the aqueous equilibrium [Ga(HO2)(H2O)5]²⁺ ⇌ [Ga(HO2)(OH)(H2O)4]⁺ + H⁺, ligand, in any protonation state: peroxide
functional: PBE0-D3(BJ)/SMD//B3LYP-D4 with 12 explicit outer waters
remark: the same calculation in ωB97M-V/SMD missed its lab check; the method's mean absolute error on like measurements is 2.2 log units
acid dissociation exponent at 25 °C: 4.6

AlAs (aluminium arsenide), Al-site vanadium, charge q = 0, 2S = 2
functional: r2SCAN
distance of the vanadium atom from its nominal lattice position: 0.01 Å

α-Al2O3 (R-3c), interstitial Rh, net spin 1 μB at charge 0 and 0 μB at charge -1
functional: r2SCAN
remark: one vibration describes it poorly; such barriers missed their lab check, and real ones can be far lower
classical electron capture barrier at charge 0 from the configuration coordinate diagram: 0.05 eV
Marcus barrier for electron capture in charge state 0: 0.01 eV
Marcus-theory energy barrier to hole capture, initial charge -1: 1.24 eV

vacuum-separated HfO₂ (-101) slab containing 8 cation layers and constructed from the monoclinic structure (space group P21/c), 3 O adsorbed as peroxide per 35 Å² cell on each surface
functional: r2SCAN+rVV10
remark: the same calculation in HSE06 missed its lab check; the k-mesh can miss a band edge
bulk-referenced ionization potential (average of the two surfaces): 8.45 eV

bare W(110), reaction HfCl4 → HfCl3* + Cl* at a full inhibitor layer of ethanol (bound by EtOH → C2H5O* + ½ H2; 6.7 per nm²), 1.48 nm² cell
functional: optB88-vdW//r2SCAN+rVV10
remark: not checked against measurements; a product has no bond to the surface, and might desorb; includes a rearrangement of the surface; the inhibitors move aside, over an unknown barrier
ΔE_rxn (separated reactants → adsorbed products): -1.23 eV

gas-phase reaction MoF2(OH)3 → MoF(OH)3 + F
functional: CCSD(T)//PBE0-D3(BJ)
bond-breaking enthalpy at 298 K: 432.6 kJ/mol

tetragonal NbAs (niobium monoarsenide) (I4₁md), free-standing (001) slab, 1.18 nm thick,, thickness: 8 atomic layers, termination: asymmetric (Nb on top), top-side adsorbate: ordered F at 8.3 atoms/nm², temperature: 300 K, transport axis: in-plane <100> with the lower conductance
functional: PBEsol on rescaled r2SCAN geometries
remark: not checked against measurements
ballistic conductance per unit width: 3.77 G₀/nm
area-specific ballistic conductance G_bal/A: 0.250 ×10¹⁵ S/m²
ballistic conductance per unit area normalised by its bulk value: 4.60
σ/σ_bulk in the constant relaxation time approximation with τ = τ_bulk: 2.75
G_bal/G_bal,clean along the same crystal direction: 0.684

dissociation of adsorbed CH₄ into adsorbed CH₃ and H on CH-precovered Ru(0001) (13.8 CH per nm²), 1.02 nm² surface supercell
functional: optB88-vdW//rev-vdW-DF2
remark: the same calculation in rev-vdW-DF2 missed its lab check on clean surfaces' barriers
activation energy from the adsorbed reactant: 2.00 eV
reverse barrier referenced to the products adsorbed separately: 0.22 eV
apparent activation energy relative to the gas-phase reactant: 1.81 eV
change in apparent activation energy relative to the clean surface, both measured from the gas phase: 1.22 eV

elementary step AlI* → Al* + I* on the Al-terminated (110) surface of Al₃Ta
functional: rev-vdW-DF2
remark: the saddle has no imaginary mode on a rigid slab
r(Al···I) of the scissile bond in the transition structure: 2.70 Å
Q_ads^TS (Bader, net): -0.28 e
ZPE correction to the forward barrier: -0.02 eV

rutile TiO2 (P42/mnm), B on O's site, in the growth that favours it most, with chemical potentials relative to the elements of -0.83 eV for B and -3.71 eV for O
functional: r2SCAN with HSE06 band edges + a polaron self-interaction correction
remark: not checked against measurements
formation energy E_f of the defect with charge +4 for a Fermi level at the top of the valence band: -10.34 eV

acid-base equilibrium [MoOF₅]⁻ + H₂O ⇌ H⁺ + [MoOF₅(OH)]²⁻ in water
functional: PBE0-D3(BJ)/SMD//B3LYP-D4 with no outer waters and a literature proton hydration energy
remark: the same calculation in ωB97M-V/SMD missed its lab check; the method's mean absolute error on like measurements is 4.1 log units
acid dissociation exponent at 25 °C: 15.6

gas-phase reaction ZrCl3(NEt2) → ZrCl3 + NEt2
functional: ωB97M-V//PBE0-D3(BJ)
remark: not checked against measurements
bond-breaking enthalpy at 298 K: 371.6 kJ/mol
Gibbs free energy change of the reaction at 298 K and 1 bar: 318 kJ/mol
Gibbs free energy change of the reaction at 500 K and 1 bar: 280 kJ/mol
Gibbs free energy change of the reaction at 700 K and 1 bar: 243 kJ/mol

an extra H atom in amorphous Pd78Cu6Si16, in one cell, at the most stable site, with nearby atoms Pd 1.80, Pd 1.84, Pd 1.92, Pd 1.99 Å away, without zero-point energy
functional: r2SCAN
remark: this method missed its lab check on diffusion barriers; a learned potential made the glass
solution energy per atom at the most stable site relative to H₂ gas: -0.28 eV

underdense amorphous InGaZnO₄ of density 5.24 g/cm³, Zn atom (neighbours O at 1.96, 1.97, 1.97 and 2.00 Å; nearest metal Ga at 2.76 Å), undefected host, quenched structure no. 2
functional: LAK ΔSCF on r2SCAN geometries
remark: not checked against measurements; a learned potential made the glass
Zn 2p core-level binding energy shift relative to the Zn average in the defect-free film: 0.10 eV

Co_6 on Si(111) terminated with 1 ML CH₃, counted as one CH₃ per top Si atom, lowest-energy non-flat-lying structure
functional: r2SCAN+rVV10
d_min(Co-Co) in the cluster: 2.26 Å
shortest interatomic distance to H in the surface: 2.06 Å
Q_Bader of the cluster: 0.08 e
net Hirshfeld spin moment of the cluster: 13.8 μB
energy to detach the cluster from the support with its shape held frozen (positive if bound): 0.70 eV

aqueous reaction in which H₂O₂ oxidizes the germanium cluster model Ge(GeH₃)F₂-H at its Ge–H bond, microsolvated by 3 additional waters, etchant at 1 mol L⁻¹, alternative to the lowest-energy path found, oxidation in a single step
functional: ωB97M-V/C-PCM//B3LYP-D4
remark: this method missed its lab check; a closed shell was kept, though an open one is lower; probably too high, as this functional overestimates saddles with a long O-O bond; ωB97M-V's barriers for Ge and SiGe are far above those from measured etch rates
ΔG‡ at 25 °C (maximum rise in G from the reactants or any prior minimum): 174.7 kJ/mol

amorphous In-Ga oxide (In:Ga = 1:1), nearest metal to an H on metal at an O vacancy holding one H (charge +1)
functional: LAK ΔSCF on r2SCAN geometries
remark: not checked against measurements; a learned potential made the glass; without the cell's charged background, about 0.2 eV higher per unit of positive charge; some sites include a lasting rearrangement of the glass
avg. ΔBE(Ga 2p) (8 Ga sites, vs. mean Ga BE of the defect-free film): 0.04 eV
lowest Ga 2p binding energy shift among 8 Ga sites with respect to the Ga average in the defect-free film: -0.26 eV
Ga 2p BE shift vs. the defect-free film's Ga mean (highest of 8 sites occupied by Ga): 0.27 eV
relative Ga 2p binding energy (Ga mean in the defect-free film set to zero), mean across the 4 sites with 3 O + 1 H coordination: -0.01 eV
relative Ga 2p binding energy (Ga mean in the defect-free film set to zero), mean across the 4 sites with 4 O + 1 H coordination: 0.08 eV
avg. ΔBE(In 3d) (4 In sites, vs. mean In BE of the defect-free film): 0.09 eV

ZrO₂:(Sc,Nb) in the polar Pca2₁ phase, on 12.5% and 12.5% of cation sites respectively, mechanically free, single Zr₂₄Sc₄Nb₄O₆₄ SQS, monodomain, long axis as 1, polarization as 3, sign of P taken from the fluorite reference
functional: r2SCAN+rVV10
remark: not checked against measurements
e33: -1.71 C/m²
e31: -2.28 C/m²
e32: -2.13 C/m²
e15: -0.38 C/m²
e24: 0.76 C/m²

the gas-phase reaction Cr(C6H6)(CO)3 → Cr(C6H6)(CO)2 + CO
functional: a collision-limit estimate on r2SCAN-D4//PBE0-D3(BJ)
remark: not checked against measurements; a ground state's spin is unsure
upper-bound log10 k(p→∞) at 200 °C, with k in s⁻¹: -5.4
upper-bound log10 k(p→∞) at 300 °C, with k in s⁻¹: -1.1
upper-bound log10 k(p→∞) at 400 °C, with k in s⁻¹: 1.9

reaction CNH* → NH* + C* on Sc/Si-terminated ScSi(010) (axes c < a < b)
functional: RPBE//rev-vdW-DF2
remark: the program warned about an electronic state
activation energy from the adsorbed reactant: 1.16 eV

the transition state in the aqueous cleavage of the Sn-O bond of Sn(OH)3-OSn(OH)2CH3 (a cluster model of a tin-oxo resist) by acid hydrolysis with H3O⁺, 3 further explicit waters, etchant at 1 mol/L, hydrolysis; at this point: Sn-O breaks
functional: ωB97M-V/SMD//B3LYP-D4
Sn–O(leaving group) Wiberg bond index: 0.05
partial charge on the central Sn from IAO population analysis: 1.98 e
IAO charge q(O) of the leaving atom: -0.90 e

cluster of 5 Al atoms on Rh(111), energetically best arrangement flat on the substrate
functional: PBEsol
d_min(Al-Al) in the cluster: 2.75 Å
shortest interatomic distance to Rh in the surface: 2.40 Å
Q_Bader of the cluster: 5.55 e
net Hirshfeld spin moment of the cluster: 0.0 μB
energy to detach the cluster from the support with its shape held frozen (positive if bound): 15.47 eV

h-BN (P63/mmc), interstitial Li
functional: r2SCAN+rVV10
remark: this charge state isn't settled
nearest-neighbor Li-B distance (charge state 0): 2.07 Å

In-Ga-O in the amorphous phase (In:Ga at. ratio 1:2), In atom (bonded to 5 O and 1 H; to 6 O without the defect; 2.08 Å from the defect) at an O vacancy holding two H (charge +2; as one H on metal and a hydroxyl; the missing O was bonded to 1 In and 2 Ga; nearest metals Ga at 1.8 Å, In at 2.1 Å, Ga at 2.2 Å, In at 3.3 Å and Ga at 3.6 Å)
functional: LAK on r2SCAN geometries
remark: such values missed their lab check, which had only other elements; a learned potential made the glass; the structure isn't a minimum in HSE06
nuclear quadrupole interaction constant C_Q(¹¹⁵In): 374 MHz